Calculated properties

[OFR2] C11b Cr2Al (remark: doubtful: the average over energy may be far from the value at the Fermi level itself, and can even change the other way): density of states within about 0.4 eV of the Fermi energy = 0.762 states/eV per atom
[HSE06] CuAl2-type Ta2Ni [I4/mcm, #140], lithium substituting for nickel (LiNi), dopant: Li, 12.5%: density of states within about 0.4 eV of the Fermi energy = 0.701 states/eV per atom
[PBEsol] monoclinic titanium cobalt nickel silicide (Ti4Co3NiSi4) [Pm, #6]: density of states within about 0.4 eV of the Fermi energy = 0.759 states/eV per atom, excess enthalpy over a mechanical mixture of Pnma TiCoSi and Pnma TiNiSi = 5.323 meV per atom
[WC] TaFe4In [F-43m], neutral N interstitial, 24-atom cell: density of states within about 0.4 eV of the Fermi energy = 0.774 states/eV per atom, spin polarisation near the Fermi level = -14.13 %, cell spin magnetic moment = 24.48 μB, largest atomic spin magnetic moment = 1.944 μB